DFT results

When an YCuO₃(010) slab in Pbcm (18.2 Å film) is calculated with DFT-PBEsol, the E_vac − E_VBM is 5.45 eV.
We ran r2SCAN+D3(BJ)-ATM on GaBP₂ in Pmc2₁ and found that its computed largest gap near E_F is 0.482 eV and its computed HOMO-LUMO gap is 0.482 eV.
When L12 CoPt₃ is calculated with PBEsol+SOC, the DOS near E_F (about ±0.4 eV) is 1.341 states/eV per atom, the maximum site-projected spin moment is 1.850 μB and the maximum absolute site-resolved orbital moment m_orb is 0.059 μB. Measurements on CoPt3 (Pm-3m) find an ordered moment of 1.64 μB (L1_2 ordered, for Co, bulk, chemically ordered, polarized neutron scattering).
We ran DFT-PBEsol on WMnFeAl in F-43m and found that its a-axis lattice constant is 5.799 Å, its ρ is 10.95 g/cm3, its average nearest-neighbor distance is 2.511 Å and its smallest interatomic separation is 2.511 Å.
When Nb₂TiMoC₄ in I-4m2 is calculated with DFT-PBEsol (remark: without LO-TO splitting), the ω_max(Γ) is 629 1/cm.
When a neutral missing N atom (VN) (next to 3 Al, 2 Sc and 1 Y) in YSc₃Al₂N₆ in C2/m (36-atom cell, from the pure elements) is calculated with SCAN+rVV10 (remark: doubtful: it includes the strain energy of another functional's geometry), the formation energy is 3.98 eV.
We ran DFT-PBEsol on a neutral missing Sc atom (VSc) (next to 1 In, 7 Pd and 6 Sc) in Sc₆Pd₅In in C2/m (24-atom cell) and found that its DOS near E_F (about ±0.4 eV) is 0.714 states/eV per atom.
We ran DFT-r2SCAN on Zn substituting for Ge (site 2 of 3) in IrGe4 in P3121 (1 in 24) and found that its DOS near E_F (about ±0.4 eV) is 0.263 states/eV per atom.